Simulation summary

Substitutional arsenic on the tellurium site (As_Te) (site 1 of 3) in monoclinic In8Te3Se4S in Pm (sublattice concentration 1/6) was studied in r2SCAN+D3(BJ), where its length of lattice vector a equals 7.123 Å, its b-axis lattice constant equals 4.133 Å, its lattice parameter c equals 16.88 Å, its mean dopant–neighbour distance over the 3 closest atoms equals 2.594 Å and its volume change per atom equals -2.104 %.
Mo4SSe2Te5 in P3m1 was studied in r2SCAN+rVV10, where its length of lattice vector a equals 3.431 Å and its lattice parameter c equals 27.39 Å.
orthorhombic PtGeS in Pca21 was studied in DFT-PBEsol, where its length of lattice vector a equals 5.860 Å, its b-axis lattice constant equals 5.891 Å, its lattice parameter c equals 5.835 Å, its volumetric mass density equals 9.883 g/cc, its mean nearest-neighbour distance equals 2.372 Å and its closest atom–atom distance equals 2.338 Å.
hexagonal Al3NiNb2 in P63/mmc was studied in DFT-r2SCAN, where its length of lattice vector a equals 5.126 Å, its lattice parameter c equals 7.795 Å, its volumetric mass density equals 6.093 g/cc, its mean nearest-neighbour distance equals 2.571 Å and its closest atom–atom distance equals 2.452 Å.
Substitutional rhodium on the zirconium site (Rh_Zr) in cubic barium zirconate (sublattice concentration 1/7) was studied in DFT-HSE06, where its length of lattice vector a equals 4.162 Å, its mean dopant–neighbour distance over the 6 closest atoms equals 2.016 Å and its volume change per atom equals -2.235 %.
orthorhombic BiAg3Se4 in Pmn21 was studied in DFT-r2SCAN, where its length of lattice vector a equals 8.525 Å, its b-axis lattice constant equals 7.492 Å and its lattice parameter c equals 7.090 Å.
Within r2SCAN+rVV10, substitutional iron on the titanium site (Fe_Ti) in 1T-titanium disulfide (sublattice concentration 1/9) is found to have a length of lattice vector a of 3.402 Å, a lattice parameter c of 5.726 Å, a mean dopant–neighbour distance over the 6 closest atoms of 2.398 Å and a volume change per atom of -0.737 %.
Within DFT-r2SCAN, Ag substituting for Ru in RuCuAl4 in I4/mmm (1 in 4) is found to have a length of lattice vector a of 6.037 Å, a lattice parameter c of 5.493 Å, a mean dopant–neighbour distance over the 10 closest atoms of 2.619 Å and a volume change per atom of 1.725 %.
Within DFT-r2SCAN, substitutional iron on the tungsten site (Fe_W) in orthorhombic tungsten diphosphide in Cmc21 (sublattice concentration 1/12) is found to have a length of lattice vector a of 3.164 Å, a b-axis lattice constant of 11.18 Å, a lattice parameter c of 4.985 Å, a mean dopant–neighbour distance over the 7 closest atoms of 2.460 Å and a volume change per atom of -0.650 %.
Ge substituting for Ga in InGaAlSb3 in P2 (1 in 4) was studied in DFT-r2SCAN, where its length of lattice vector a equals 6.322 Å, its b-axis lattice constant equals 6.320 Å, its lattice parameter c equals 9.945 Å, its mean dopant–neighbour distance over the 4 closest atoms equals 2.739 Å and its volume change per atom equals 1.201 %.
Within DFT-r2SCAN, Sb substituting for Se in Zn2SeTe in P-4m2 (1 in 8) is found to have a length of lattice vector a of 4.186 Å, a lattice parameter c of 5.902 Å, a mean dopant–neighbour distance over the 4 closest atoms of 2.583 Å and a volume change per atom of 1.161 %.
Within DFT-r2SCAN, substitutional indium on the hafnium site (In_Hf) in orthorhombic perovskite strontium hafnate in Pnma (sublattice concentration 1/8) is found to have a length of lattice vector a of 5.806 Å, a b-axis lattice constant of 8.179 Å, a lattice parameter c of 5.775 Å, a mean dopant–neighbour distance over the 6 closest atoms of 2.138 Å and a volume change per atom of 0.427 %.